HSE06 predicts that diiron carbide in I4/mcm (remark: doubtful; without LO-TO splitting) has a maximum zone-center phonon frequency (no LO-TO splitting) of 497 cm-1.
PBEsol predicts that ordered Mg0.5Cd0.25Hg0.25Te in P3m1 (+2% biaxial strain parallel to (0001), zero out-of-plane strain) (remark: without LO-TO splitting) has a maximum zone-center phonon frequency (no LO-TO splitting) of 250 cm-1.
r2SCAN+D3(BJ) gives VWSe3Te in P3m1 (on the lattice of TaWSe3Te) (remark: without LO-TO splitting) a maximum zone-center phonon frequency (no LO-TO splitting) of 339 cm-1.
HSE06 predicts that SrMgTe2 in R-3m (remark: without LO-TO splitting) has a maximum zone-center phonon frequency (no LO-TO splitting) of 219 cm-1.